PBEsol run on InGa₂N₃ in C222 finished: calculated band-gap energy = 0.70 eV
revPBE run on TaVSe₅ in Pm finished: calculated minimum direct band gap = 0.548 eV
PBEsol run on MgTaNbO₆ in P4₂nm, (001) in-plane biaxial strain of +2.25%, no out-of-plane cell relaxation finished: mean nearest-neighbour distance = 2.000 Å, minimum first-shell coordination distance d_min of Mg = 2.140 Å, largest Mg–ligand distance in the first coordination shell = 2.146 Å
PBE run on tetragonal CsO₂ in I4/mmm, 1 GPa finished: density of states N(E) averaged over approximately EF ± 0.2 eV = 2.185 states/eV per atom, average Fermi velocity = 0.894 10⁵ m/s, Drude ħω_p (rms average over x, y and z) = 1.745 eV, ab-plane unscreened plasma frequency = 1.343 eV, ωp ∥ c = 2.352 eV, ⟨ρλ⟩ (orientational average) = 14.62 10⁻¹⁶ Ω m²
LDA run on Ni2HgSi in P4/mmm, at 8 GPa finished: density of states N(E) averaged over approximately EF ± 0.2 eV = 0.340 states/eV per atom, average Fermi velocity = 6.342 10⁵ m/s
LDA run on Mg₂Zn₃Se₅ in R3m finished: enthalpy of formation = -0.86 eV/atom
PBE run on Ru₂Co₃AgAl₆ in P3̄m1 finished: enthalpy of formation = -0.46 eV/atom
PBE+D3(BJ) run on HfZrTiTe₆ in P3m1, +0.75% isotropic strain within the (0001) plane finished: cell volume per atom = 27.6 Å³ per atom
r2SCAN run on 1T-TaS₂ finished: density of states N(E) averaged over approximately EF ± 0.2 eV = 0.447 states/eV per atom, average Fermi velocity = 5.809 10⁵ m/s
PET-OMat-S (machine-learned potential) run on HfZr₂NbO₈ in R3̄m, 7.5 GPa finished: cell volume per atom = 10.7 Å³ per atom
r2SCAN run on Co₃NiSi₈ in Cmmm, 5 GPa finished: density of states N(E) averaged over approximately EF ± 0.4 eV = 0.233 states/eV per atom
SCAN run on PbPt2O3 in Cmmm finished: density of states N(E) averaged over approximately EF ± 0.2 eV = 0.287 states/eV per atom